First-principles data

At the PBE+D3(BJ) level, MoNbSe4 in P-6m2 (+0.8% biaxial strain in the (0001) plane) shows a volume of 20.7 Å3/atom.